Computed values

HSE06 predicts that Se incorporated on the N sublattice in wurtzite gallium nitride [No. 186] (using elemental reference phases for the atomic chemical potentials) (remark: not checked against measurements) has an E_form (EF at midgap) of 1.64 eV, a most stable charge state with the Fermi level at midgap of 1 e and a defect formation energy ΔHD,q (q = +1, EF = EV) of 0.04 eV.

HSE06 predicts that Mg on Si's site in Si2ON2 [Cmc21] (with the pure elements as reservoirs) (remark: not checked against measurements) has an E_form (EF at midgap) of 2.65 eV, a most stable charge state with the Fermi level at midgap of -2 e, a defect formation energy ΔHD,q (q = +2, EF = EV) of 5.09 eV, a defect formation energy ΔHD,q (q = 0, EF = EV) of 6.23 eV, a defect formation energy ΔHD,q (q = -1, EF = EV) of 7.41 eV and a defect formation energy ΔHD,q (q = -2, EF = EV) of 9.25 eV.